First-principles data

- Al1 Cu1 Pt2 [P4/mmm], r²SCAN geometry: PBEsol + Boltzmann transport with a constant mean free path (remark: not checked against measurements) Δρ_⊥/ρ_0 (orbital, averaged over three axes, Bλ = 100 T·nm) 1.7 %, Δρ_⊥/ρ_0 (orbital, averaged over three axes, Bλ = 1000 T·nm) 58 %, orbital contribution to the longitudinal magnetoresistance at Bλ = 100 T nm, averaged over x, y and z 0.80 %, orbital contribution to the longitudinal magnetoresistance at Bλ = 1000 T nm, averaged over x, y and z 21 %
- Pd2In [Pnma], r2SCAN structure, axes b < a < c: r2SCAN + Boltzmann transport with a constant mean free path (remark: not checked against measurements) Δρ_⊥/ρ_0 (orbital, averaged over three axes, Bλ = 100 T·nm) 2.9 %, Δρ_⊥/ρ_0 (orbital, averaged over three axes, Bλ = 1000 T·nm) 54 %, orbital contribution to the longitudinal magnetoresistance at Bλ = 100 T nm, averaged over x, y and z 2.2 %, orbital contribution to the longitudinal magnetoresistance at Bλ = 1000 T nm, averaged over x, y and z 36 %
- Be2 Zr1 [P6/mmm], r²SCAN geometry: r2SCAN + Boltzmann transport with a constant mean free path (remark: not checked against measurements; the lattice has imaginary phonons at 295 K in one or more functionals) Δρ_⊥/ρ_0 (orbital, averaged over three axes, Bλ = 100 T·nm) 0.28 %, Δρ_⊥/ρ_0 (orbital, averaged over three axes, Bλ = 1000 T·nm) 12 %, orbital contribution to the longitudinal magnetoresistance at Bλ = 100 T nm, averaged over x, y and z 0.10 %, orbital contribution to the longitudinal magnetoresistance at Bλ = 1000 T nm, averaged over x, y and z 4.3 %
- Mo [Im-3m], r2SCAN structure: LAK + Boltzmann transport with a constant mean free path (remark: not checked against measurements) Δρ_⊥/ρ_0 (orbital, averaged over three axes, Bλ = 100 T·nm) 0.69 %, Δρ_⊥/ρ_0 (orbital, averaged over three axes, Bλ = 1000 T·nm) 26 %, orbital contribution to the longitudinal magnetoresistance at Bλ = 100 T nm, averaged over x, y and z 0.052 %, orbital contribution to the longitudinal magnetoresistance at Bλ = 1000 T nm, averaged over x, y and z 1.2 %
- P2 Ru2 Y1 [I4/mmm], r²SCAN geometry: r2SCAN + Boltzmann transport with a constant mean free path (remark: not checked against measurements) Δρ_⊥/ρ_0 (orbital, averaged over three axes, Bλ = 100 T·nm) 0.80 %, Δρ_⊥/ρ_0 (orbital, averaged over three axes, Bλ = 1000 T·nm) 17 %, orbital contribution to the longitudinal magnetoresistance at Bλ = 100 T nm, averaged over x, y and z 0.47 %, orbital contribution to the longitudinal magnetoresistance at Bλ = 1000 T nm, averaged over x, y and z 10 %
- Au1 In2 Na1 [Cmcm], at the r2SCAN equilibrium geometry, lattice constants ordered a < c < b: HSE06 + Boltzmann transport with a constant mean free path (remark: not checked against measurements) Δρ_⊥/ρ_0 (orbital, averaged over three axes, Bλ = 100 T·nm) 2.9 %, Δρ_⊥/ρ_0 (orbital, averaged over three axes, Bλ = 1000 T·nm) 57 %, orbital contribution to the longitudinal magnetoresistance at Bλ = 100 T nm, averaged over x, y and z 1.4 %, orbital contribution to the longitudinal magnetoresistance at Bλ = 1000 T nm, averaged over x, y and z 27 %
- Al2 Li1 Pd1 [Fm-3m], r²SCAN geometry: PBEsol + Boltzmann transport with a constant mean free path (remark: not checked against measurements) Δρ_⊥/ρ_0 (orbital, averaged over three axes, Bλ = 100 T·nm) 0.85 %, Δρ_⊥/ρ_0 (orbital, averaged over three axes, Bλ = 1000 T·nm) 19 %, orbital contribution to the longitudinal magnetoresistance at Bλ = 100 T nm, averaged over x, y and z 0.37 %, orbital contribution to the longitudinal magnetoresistance at Bλ = 1000 T nm, averaged over x, y and z 15 %
- Bi3 Sr2 [Pnna], r2SCAN-optimized geometry, lattice parameters a > b > c: PBEsol + Boltzmann transport with a constant mean free path (remark: not checked against measurements; without dispersion, so weakly bound layers or chains may lie too far apart) Δρ_⊥/ρ_0 (orbital, averaged over three axes, Bλ = 100 T·nm) 3.4 %, Δρ_⊥/ρ_0 (orbital, averaged over three axes, Bλ = 1000 T·nm) 130 %, orbital contribution to the longitudinal magnetoresistance at Bλ = 100 T nm, averaged over x, y and z 0.90 %, orbital contribution to the longitudinal magnetoresistance at Bλ = 1000 T nm, averaged over x, y and z 8.3 %
- orthorhombic molybdenum hemicarbide, at the r2SCAN equilibrium geometry, lattice constants ordered a < c < b: r2SCAN + Boltzmann transport with a constant mean free path (remark: not checked against measurements) Δρ_⊥/ρ_0 (orbital, averaged over three axes, Bλ = 100 T·nm) 3.1 %, Δρ_⊥/ρ_0 (orbital, averaged over three axes, Bλ = 1000 T·nm) 61 %, orbital contribution to the longitudinal magnetoresistance at Bλ = 100 T nm, averaged over x, y and z 1.6 %, orbital contribution to the longitudinal magnetoresistance at Bλ = 1000 T nm, averaged over x, y and z 26 %
- magnesium silver antimonide (MgAgSb) [F-43m], r²SCAN geometry: HSE06 + Boltzmann transport with a constant mean free path (remark: not checked against measurements; without dispersion, so weakly bound layers or chains may lie too far apart) Δρ_⊥/ρ_0 (orbital, averaged over three axes, Bλ = 100 T·nm) 2.2 %, Δρ_⊥/ρ_0 (orbital, averaged over three axes, Bλ = 1000 T·nm) 86 %, orbital contribution to the longitudinal magnetoresistance at Bλ = 100 T nm, averaged over x, y and z 1.5 %, orbital contribution to the longitudinal magnetoresistance at Bλ = 1000 T nm, averaged over x, y and z 22 %
- MoPt2 [Immm], r2SCAN structure, axes a < b < c: r2SCAN + spin-orbit coupling + Boltzmann transport with a constant mean free path (remark: not checked against measurements; the lattice has imaginary phonons at 295 K in one or more functionals) Δρ_⊥/ρ_0 (orbital, averaged over three axes, Bλ = 100 T·nm) 0.59 %, Δρ_⊥/ρ_0 (orbital, averaged over three axes, Bλ = 1000 T·nm) 25 %, orbital contribution to the longitudinal magnetoresistance at Bλ = 100 T nm, averaged over x, y and z 0.34 %, orbital contribution to the longitudinal magnetoresistance at Bλ = 1000 T nm, averaged over x, y and z 13 %
- Al7 Au3 Lu1 [R-3c], r²SCAN geometry: r2SCAN + spin-orbit coupling + Boltzmann transport with a constant mean free path (remark: not checked against measurements) Δρ_⊥/ρ_0 (orbital, averaged over three axes, Bλ = 100 T·nm) 1.9 %, Δρ_⊥/ρ_0 (orbital, averaged over three axes, Bλ = 1000 T·nm) 51 %, orbital contribution to the longitudinal magnetoresistance at Bλ = 100 T nm, averaged over x, y and z 1.2 %, orbital contribution to the longitudinal magnetoresistance at Bλ = 1000 T nm, averaged over x, y and z 28 %
- B2 Co3 Zr1 [R-3m], r²SCAN geometry: HSE06 + Boltzmann transport with a constant mean free path (remark: not checked against measurements) Δρ_⊥/ρ_0 (orbital, averaged over three axes, Bλ = 100 T·nm) 1.6 %, Δρ_⊥/ρ_0 (orbital, averaged over three axes, Bλ = 1000 T·nm) 35 %, orbital contribution to the longitudinal magnetoresistance at Bλ = 100 T nm, averaged over x, y and z 0.78 %, orbital contribution to the longitudinal magnetoresistance at Bλ = 1000 T nm, averaged over x, y and z 13 %
- B1 argentous fluoride, r²SCAN geometry: PBEsol + Boltzmann transport with a constant mean free path (remark: not checked against measurements; it has a gap, or nearly one, in some functional, so may be no metal; the lattice has imaginary phonons at 295 K in one or more functionals) Δρ_⊥/ρ_0 (orbital, averaged over three axes, Bλ = 100 T·nm) 1.9 %, Δρ_⊥/ρ_0 (orbital, averaged over three axes, Bλ = 1000 T·nm) 54 %, orbital contribution to the longitudinal magnetoresistance at Bλ = 100 T nm, averaged over x, y and z 0.18 %, orbital contribution to the longitudinal magnetoresistance at Bλ = 1000 T nm, averaged over x, y and z 2.0 %
- V3Co [Pm-3n], r2SCAN structure: r2SCAN + Boltzmann transport with a constant mean free path (remark: not checked against measurements) Δρ_⊥/ρ_0 (orbital, averaged over three axes, Bλ = 100 T·nm) 0.82 %, Δρ_⊥/ρ_0 (orbital, averaged over three axes, Bλ = 1000 T·nm) 26 %, orbital contribution to the longitudinal magnetoresistance at Bλ = 100 T nm, averaged over x, y and z 0.36 %, orbital contribution to the longitudinal magnetoresistance at Bλ = 1000 T nm, averaged over x, y and z 4.0 %
- Ca3 Ga4 Ni4 [I-43m], r²SCAN geometry: r2SCAN + spin-orbit coupling + Boltzmann transport with a constant mean free path (remark: not checked against measurements) Δρ_⊥/ρ_0 (orbital, averaged over three axes, Bλ = 100 T·nm) 2.7 %, Δρ_⊥/ρ_0 (orbital, averaged over three axes, Bλ = 1000 T·nm) 85 %, orbital contribution to the longitudinal magnetoresistance at Bλ = 100 T nm, averaged over x, y and z 1.3 %, orbital contribution to the longitudinal magnetoresistance at Bλ = 1000 T nm, averaged over x, y and z 21 %
- tricopper phosphide (Cu3P) [P-3m1], r²SCAN geometry: PBEsol + Boltzmann transport with a constant mean free path (remark: not checked against measurements; the lattice has imaginary phonons at 295 K in one or more functionals) Δρ_⊥/ρ_0 (orbital, averaged over three axes, Bλ = 100 T·nm) 0.98 %, Δρ_⊥/ρ_0 (orbital, averaged over three axes, Bλ = 1000 T·nm) 32 %, orbital contribution to the longitudinal magnetoresistance at Bλ = 100 T nm, averaged over x, y and z 0.41 %, orbital contribution to the longitudinal magnetoresistance at Bλ = 1000 T nm, averaged over x, y and z 13 %
- CaPtSi [P21/c], r2SCAN structure, axes b < a < c: r2SCAN + Boltzmann transport with a constant mean free path (remark: not checked against measurements) Δρ_⊥/ρ_0 (orbital, averaged over three axes, Bλ = 100 T·nm) 1.3 %, Δρ_⊥/ρ_0 (orbital, averaged over three axes, Bλ = 1000 T·nm) 60 %, orbital contribution to the longitudinal magnetoresistance at Bλ = 100 T nm, averaged over x, y and z 0.48 %, orbital contribution to the longitudinal magnetoresistance at Bλ = 1000 T nm, averaged over x, y and z 13 %
- Al1 Lu2 Si2 [Immm], r2SCAN-optimized geometry with lattice parameters a < b < c: r2SCAN + spin-orbit coupling + Boltzmann transport with a constant mean free path (remark: not checked against measurements) Δρ_⊥/ρ_0 (orbital, averaged over three axes, Bλ = 100 T·nm) 1.2 %, Δρ_⊥/ρ_0 (orbital, averaged over three axes, Bλ = 1000 T·nm) 37 %, orbital contribution to the longitudinal magnetoresistance at Bλ = 100 T nm, averaged over x, y and z 0.51 %, orbital contribution to the longitudinal magnetoresistance at Bλ = 1000 T nm, averaged over x, y and z 13 %
- monoclinic cobalt monogermanide [C2/m], crystal structure from r²SCAN, cell edges b, c, a in order of increasing length: PBEsol + Boltzmann transport with a constant mean free path (remark: not checked against measurements) Δρ_⊥/ρ_0 (orbital, averaged over three axes, Bλ = 100 T·nm) 0.72 %, Δρ_⊥/ρ_0 (orbital, averaged over three axes, Bλ = 1000 T·nm) 22 %, orbital contribution to the longitudinal magnetoresistance at Bλ = 100 T nm, averaged over x, y and z 0.36 %, orbital contribution to the longitudinal magnetoresistance at Bλ = 1000 T nm, averaged over x, y and z 11 %
- Sr3Ge2N2 [P21/m], r2SCAN structure, axes b < a < c: r2SCAN + spin-orbit coupling + Boltzmann transport with a constant mean free path (remark: not checked against measurements) Δρ_⊥/ρ_0 (orbital, averaged over three axes, Bλ = 100 T·nm) 1.2 %, Δρ_⊥/ρ_0 (orbital, averaged over three axes, Bλ = 1000 T·nm) 70 %, orbital contribution to the longitudinal magnetoresistance at Bλ = 100 T nm, averaged over x, y and z 1.0 %, orbital contribution to the longitudinal magnetoresistance at Bλ = 1000 T nm, averaged over x, y and z 53 %
- AlB2-type lutetium diboride, r²SCAN geometry: r2SCAN + spin-orbit coupling + Boltzmann transport with a constant mean free path (remark: not checked against measurements) Δρ_⊥/ρ_0 (orbital, averaged over three axes, Bλ = 100 T·nm) 0.31 %, Δρ_⊥/ρ_0 (orbital, averaged over three axes, Bλ = 1000 T·nm) 18 %, orbital contribution to the longitudinal magnetoresistance at Bλ = 100 T nm, averaged over x, y and z 0.10 %, orbital contribution to the longitudinal magnetoresistance at Bλ = 1000 T nm, averaged over x, y and z 6.4 %
- ScIrGe [Pnma], r2SCAN structure, axes b < a < c: LAK + Boltzmann transport with a constant mean free path (remark: not checked against measurements) Δρ_⊥/ρ_0 (orbital, averaged over three axes, Bλ = 100 T·nm) 1.2 %, Δρ_⊥/ρ_0 (orbital, averaged over three axes, Bλ = 1000 T·nm) 49 %, orbital contribution to the longitudinal magnetoresistance at Bλ = 100 T nm, averaged over x, y and z 0.42 %, orbital contribution to the longitudinal magnetoresistance at Bλ = 1000 T nm, averaged over x, y and z 8.9 %
- Nb1 Os1 Te4 [Pmn21], r2SCAN-optimized geometry with lattice parameters a < b < c: LAK + Boltzmann transport with a constant mean free path (remark: not checked against measurements; without dispersion, so weakly bound layers or chains may lie too far apart) Δρ_⊥/ρ_0 (orbital, averaged over three axes, Bλ = 100 T·nm) 2.5 %, Δρ_⊥/ρ_0 (orbital, averaged over three axes, Bλ = 1000 T·nm) 90 %, orbital contribution to the longitudinal magnetoresistance at Bλ = 100 T nm, averaged over x, y and z 0.57 %, orbital contribution to the longitudinal magnetoresistance at Bλ = 1000 T nm, averaged over x, y and z 10 %
- TiRhSi [Pnma], r2SCAN structure, axes b < a < c: PBEsol + Boltzmann transport with a constant mean free path (remark: not checked against measurements) Δρ_⊥/ρ_0 (orbital, averaged over three axes, Bλ = 100 T·nm) 1.3 %, Δρ_⊥/ρ_0 (orbital, averaged over three axes, Bλ = 1000 T·nm) 36 %, orbital contribution to the longitudinal magnetoresistance at Bλ = 100 T nm, averaged over x, y and z 0.78 %, orbital contribution to the longitudinal magnetoresistance at Bλ = 1000 T nm, averaged over x, y and z 17 %
- KSn2 [P63/mmc], r2SCAN structure: LAK + Boltzmann transport with a constant mean free path (remark: not checked against measurements) Δρ_⊥/ρ_0 (orbital, averaged over three axes, Bλ = 100 T·nm) 2.5 %, Δρ_⊥/ρ_0 (orbital, averaged over three axes, Bλ = 1000 T·nm) 52 %, orbital contribution to the longitudinal magnetoresistance at Bλ = 100 T nm, averaged over x, y and z 1.1 %, orbital contribution to the longitudinal magnetoresistance at Bλ = 1000 T nm, averaged over x, y and z 17 %
- Al2 C1 Nb3 [P4132], r²SCAN geometry: LAK + Boltzmann transport with a constant mean free path (remark: not checked against measurements) Δρ_⊥/ρ_0 (orbital, averaged over three axes, Bλ = 100 T·nm) 3.7 %, Δρ_⊥/ρ_0 (orbital, averaged over three axes, Bλ = 1000 T·nm) 140 %, orbital contribution to the longitudinal magnetoresistance at Bλ = 100 T nm, averaged over x, y and z 1.4 %, orbital contribution to the longitudinal magnetoresistance at Bλ = 1000 T nm, averaged over x, y and z 24 %
- Cl2 Cu4 La5 O4 P4 [I4/mmm], r²SCAN geometry: PBEsol + Boltzmann transport with a constant mean free path (remark: not checked against measurements) Δρ_⊥/ρ_0 (orbital, averaged over three axes, Bλ = 100 T·nm) 5.9 %, Δρ_⊥/ρ_0 (orbital, averaged over three axes, Bλ = 1000 T·nm) 140 %, orbital contribution to the longitudinal magnetoresistance at Bλ = 100 T nm, averaged over x, y and z 0.14 %, orbital contribution to the longitudinal magnetoresistance at Bλ = 1000 T nm, averaged over x, y and z 0.89 %
- B2 Re1 Ti2 [P4/mbm], r²SCAN geometry: r2SCAN + spin-orbit coupling + Boltzmann transport with a constant mean free path (remark: not checked against measurements) Δρ_⊥/ρ_0 (orbital, averaged over three axes, Bλ = 100 T·nm) 1.2 %, Δρ_⊥/ρ_0 (orbital, averaged over three axes, Bλ = 1000 T·nm) 37 %, orbital contribution to the longitudinal magnetoresistance at Bλ = 100 T nm, averaged over x, y and z 0.38 %, orbital contribution to the longitudinal magnetoresistance at Bλ = 1000 T nm, averaged over x, y and z 4.6 %
- B2 La1 Ru3 [P6/mmm], r²SCAN geometry: LAK + Boltzmann transport with a constant mean free path (remark: not checked against measurements) Δρ_⊥/ρ_0 (orbital, averaged over three axes, Bλ = 100 T·nm) 1.5 %, Δρ_⊥/ρ_0 (orbital, averaged over three axes, Bλ = 1000 T·nm) 37 %, orbital contribution to the longitudinal magnetoresistance at Bλ = 100 T nm, averaged over x, y and z 0.62 %, orbital contribution to the longitudinal magnetoresistance at Bλ = 1000 T nm, averaged over x, y and z 12 %
- In4 Pd2 Y5 [Pbam], relaxed using the r2SCAN functional, c the shortest axis and b the longest: PBEsol + Boltzmann transport with a constant mean free path (remark: not checked against measurements) Δρ_⊥/ρ_0 (orbital, averaged over three axes, Bλ = 100 T·nm) 3.7 %, Δρ_⊥/ρ_0 (orbital, averaged over three axes, Bλ = 1000 T·nm) 75 %, orbital contribution to the longitudinal magnetoresistance at Bλ = 100 T nm, averaged over x, y and z 1.6 %, orbital contribution to the longitudinal magnetoresistance at Bλ = 1000 T nm, averaged over x, y and z 20 %
- In2 Zr1 [I41/amd], r²SCAN geometry: HSE06 + Boltzmann transport with a constant mean free path (remark: not checked against measurements) Δρ_⊥/ρ_0 (orbital, averaged over three axes, Bλ = 100 T·nm) 2.9 %, Δρ_⊥/ρ_0 (orbital, averaged over three axes, Bλ = 1000 T·nm) 61 %, orbital contribution to the longitudinal magnetoresistance at Bλ = 100 T nm, averaged over x, y and z 1.4 %, orbital contribution to the longitudinal magnetoresistance at Bλ = 1000 T nm, averaged over x, y and z 29 %